Computed values

- Ga<sub>2</sub>BAs<sub>3</sub> (P3m1, No. 156), +1% biaxial strain in the (0001) plane: PBE out-of-plane strain normal to (0001) -0.405 %
- Hf<sub>4</sub>TaC<sub>2</sub>N<sub>3</sub> (R-3m, No. 166), +2.4% biaxial strain in the (0001) plane: PBEsol out-of-plane strain normal to (0001) -1.770 %
- CaK<sub>2</sub>C<sub>2</sub>O<sub>6</sub> (R-3m, No. 166), +1.5% biaxial strain in the (0001) plane: r2SCAN out-of-plane strain normal to (0001) -1.810 %
- Pd6GeBi (R-3m), +1.5% biaxial strain in the (0001) plane: r2SCAN out-of-plane strain normal to (0001) -1.322 %